Simulation summary

Ba2SH2 (P-3m1) was studied in r2SCAN+D3(BJ), where its total (electronic + ionic) dielectric constant equals 10.1.

Mg3PCl3 (Pm) was studied in r2SCAN meta-GGA, where its total (electronic + ionic) dielectric constant equals 5.6.

Within DFT (PBEsol), Li2CaMgBr4Cl2 (P1) (-2% uniaxial strain along [010]) is found to have a total (electronic + ionic) dielectric constant of 8.7.

Within r2SCAN meta-GGA, LaYTl2S4 (P2/m) is found to have a total (electronic + ionic) dielectric constant of 24.8.

ordered Mg0.5Zn0.25Cd0.25Se (Cm) (+3% biaxial strain in the (010) plane) was studied in r2SCAN meta-GGA, where its total (electronic + ionic) dielectric constant equals 8.6.

Within r2SCAN+D3(BJ)-ATM, LuGaO3 (R32) is found to have a total (electronic + ionic) dielectric constant of 16.4.

Within DFT (PBEsol), ordered Sr0.75Ca0.25S (Pm-3m) is found to have a total (electronic + ionic) dielectric constant of 12.9.

Te3SeO12 (P2) was studied in r2SCAN meta-GGA, where its total (electronic + ionic) dielectric constant equals 9.7.

Within DFT (PBEsol), RbNa4CuO2Se (P4/mmm) is found to have a total (electronic + ionic) dielectric constant of 9.3.

Within r2SCAN meta-GGA, CaMg2Ga2N4 (Cm) is found to have a total (electronic + ionic) dielectric constant of 16.5.

Within DFT (PBEsol), Fr2RbK3H6 (Cm) is found to have a total (electronic + ionic) dielectric constant of 9.9.

Within r2SCAN meta-GGA, MgZn3S4 (P-43m) is found to have a total (electronic + ionic) dielectric constant of 8.0.

NaCuC2 (P4/mmm) (+1% biaxial strain in the (110) plane) was studied in r2SCAN+D4 (remark: doubtful), where its total (electronic + ionic) dielectric constant equals 6.4.

BeZn4Se4Te (Imm2) was studied in DFT (PBEsol) (remark: doubtful), where its total (electronic + ionic) dielectric constant equals 10.3.

Within DFT-LDA, cubic AlP (+3.6% uniaxial strain along [111], other dimensions held) is found to have a total (electronic + ionic) dielectric constant of 10.8. Experimentally, unstrained AlP (zincblende, F-43m) has a static permittivity of 9.8 (298 K).

CsAlC2O6 (R-3) was studied in DFT (PBEsol), where its total (electronic + ionic) dielectric constant equals 6.6.

Within r2SCAN+D3(BJ), Li3TaSe2Te2 (Cmm2) is found to have a total (electronic + ionic) dielectric constant of 4.6.

Within DFT (PBEsol), 10H-SiC (P3m1) (at 8 GPa) is found to have a total (electronic + ionic) dielectric constant of 10.5. In the lab, SiC (phase not stated) at ambient pressure shows a static permittivity of 9.7 (298 K).

CdHfO3 (R-3) (on the lattice of CaHfO3) was studied in r2SCAN meta-GGA, where its total (electronic + ionic) dielectric constant equals 16.6.

TiSn3O8 (Immm) was studied in r2SCAN meta-GGA (remark: doubtful: two programs disagree under PBEsol), where its total (electronic + ionic) dielectric constant equals 19.9.

ordered In0.25Al0.75P (P3m1) was studied in DFT (PBEsol), where its total (electronic + ionic) dielectric constant equals 11.2.

Within r2SCAN meta-GGA, ZnGa4P4S (R3m) (+0.5% biaxial strain in the (11-20) plane) is found to have a total (electronic + ionic) dielectric constant of 11.0.

ordered Zn0.5Cd0.5Ga2O4 (C2/m) (+1.2% shear strain between [001] and [010]) was studied in DFT (PBEsol) (remark: doubtful), where its total (electronic + ionic) dielectric constant equals 13.3.

Within r2SCAN meta-GGA, MgGa2S3Te (P1) is found to have a total (electronic + ionic) dielectric constant of 8.6.

RbHBrI (Pm) was studied in r2SCAN meta-GGA, where its total (electronic + ionic) dielectric constant equals 5.6.

ordered Ba0.5Sr0.25Ca0.25S (P2/m) was studied in r2SCAN meta-GGA, where its total (electronic + ionic) dielectric constant equals 12.5.

Within DFT (PBEsol), ordered In0.25Al0.75P0.75As0.25 (Pmm2) (at 4.5 GPa) is found to have a total (electronic + ionic) dielectric constant of 11.1.

Within r2SCAN meta-GGA, NaAuCdSiS2Se2 (P1) is found to have a total (electronic + ionic) dielectric constant of 9.2.

Within DFT (PBEsol), CsYZnSe3 (Cmcm) is found to have a total (electronic + ionic) dielectric constant of 11.8.

Within DFT (PBEsol), ordered Cs0.5K0.5C4N3 (Cm) is found to have a total (electronic + ionic) dielectric constant of 4.0.

Ca2H2BrI (P4mm) was studied in r2SCAN+D3(BJ), where its total (electronic + ionic) dielectric constant equals 8.1.

Within DFT (PBEsol), Ag2GeO3 (Cc) (remark: doubtful) is found to have a total (electronic + ionic) dielectric constant of 11.7.